Computed values

When Zn4In2AsPN8 (Pm) is calculated with mBEEF (remark: doubtful: it includes the strain energy of another functional's geometry), the energy of mixing from Zn2InPN4 and Zn2InAsN4 in the Pmn21 structure is 4.349 meV/atom.